Simulation summary

crystal & space group & system & functional & average Fermi velocity [×10⁵ m/s] \\
\hline
orthorhombic TaRhGe & Pnma & structure optimized with r2SCAN, axes chosen so that c > a > b & GGA-PBEsol & 2.86 \\
tetragonal Y$_2$Cu$_2$In & P4/mbm & r2SCAN-relaxed structure & r2SCAN + SOC & 4.19 \\